Calculated properties

r²SCAN gives the B2FLi6O6Rb(0 3 1) surface (space group No. 62) (terminated by 0.5 F (out of Li2B2O2F) over a half-occupied layer of Rb, 0.5 Li (out of 2 Li), 1.5 Li (out of 2 Li), a half-occupied layer of Rb, O, LiO, O, Li2B2O2F0.5 (out of Li2B2O2F) and LiO) a theoretical surface band gap of 3.53 eV.
r²SCAN gives the NbO8Se2Y(1 1 0) surface (space group No. 64) (terminated by 3 O over 3 O and OSe) a theoretical surface band gap of 2.79 eV.
r2SCAN+rVV10 gives the (110) surface of AgGaTe2 (space group I-42d) (ending in Te over AgGa) a theoretical surface band gap of 0.78 eV.
r2SCAN+rVV10 gives the S3V(0 0 1) surface (space group No. 11) (terminated by 2 S over V) a theoretical surface band gap of 0.46 eV.
r²SCAN predicts that the FLiO4SZn(0 0 1) surface (space group No. 62) (terminated by 2 O over Zn) has a theoretical surface band gap of 5.01 eV.
r²SCAN gives the CaO3Sr2(10-12) surface (space group No. 164) (terminated by CaO3Sr2 over CaO3Sr2) a theoretical surface band gap of 3.09 eV.
r²SCAN predicts that the Bi4O11Ru2(0 1 0) surface (space group No. 2) (terminated by BiO over O and Bi) has a theoretical surface band gap of 0.41 eV.
r2SCAN+U gives the F6Mn2Zn(1 1 0) surface (space group No. 136) (terminated by 3 F over Zn2Mn4F6) a theoretical surface band gap of 2.83 eV.
r2SCAN+rVV10 predicts that the HgINO3(0 1 3) surface (space group No. 62) (terminated by a half-occupied layer of I over a half-occupied layer of O, a half-occupied layer of O, a half-occupied layer of N, a half-occupied layer of O, a half-occupied layer of Hg, a half-occupied layer of Hg, a half-occupied layer of O, a half-occupied layer of N, a half-occupied layer of O, a half-occupied layer of O, a half-occupied layer of I and I) has a theoretical surface band gap of 2.20 eV.
r2SCAN+rVV10 gives the As2Rb2Sn(0 1 0) surface (space group No. 72) (terminated by Rb over As) a theoretical surface band gap of 1.21 eV.
r2SCAN+rVV10 predicts that the Al2SnTe(0 0 1) surface (space group No. 122) (terminated by a half-occupied layer of Al over SnTe) has a theoretical surface band gap of 0.67 eV.
r2SCAN+rVV10 gives the (10-11) surface of BaCa2P2 (space group P-3m1) (ending in Ca over P) a theoretical surface band gap of 1.76 eV.
r²SCAN gives the Ba2LiN4Re(0 0 1) surface (space group No. 11) (terminated by Ba over LiN) a theoretical surface band gap of 2.04 eV.
r²SCAN predicts that the (101) surface of KCuAlF6 (space group Pnma) (ending in F over Cu and K) has a theoretical surface band gap of 1.01 eV.
r2SCAN+U gives the (001) surface of CrP3O9 (space group P21/c) (ending in O (out of 3 O) over CrO (out of CrO3), O, O, P, P, half a plane of O, O, O (out of CrO2), 2 O (out of 3 O) and P) a theoretical surface band gap of 0.96 eV.
r²SCAN gives the (110) surface of Cd4OS3 (space group Pmn21) (ending in S over Cd and S) a theoretical surface band gap of 1.14 eV.